DFT results

* gaseous TeO, name: tellurium monoxide: CCSD(T)//ωB97X-D3(BJ) (remark: not checked against measurements) IE_v 9.07 eV, adiabatic ionization potential 9.15 eV, EA (vertical) 1.56 eV, vertical photodetachment energy of the anion 1.71 eV
* gaseous HCOOMe, name: methyl formate: r²SCAN-D4//ωB97X-D3(BJ) (remark: this method's mean absolute error is over its lab check's limit) IE_v 10.82 eV
* gaseous Zr(NH2)4, name: tetraamidozirconium: PBE0-D3(BJ)//ωB97X-D3(BJ) (remark: not checked against measurements) IE_v 8.48 eV, adiabatic ionization potential 7.91 eV
* gaseous Cu(OMe)2, name: dimethoxocopper: CCSD(T)//ωB97X-D3(BJ) (remark: not checked against measurements) IE_v 9.02 eV, EA (vertical) 2.44 eV, EA (adiabatic) 2.68 eV, vertical photodetachment energy of the anion 3.22 eV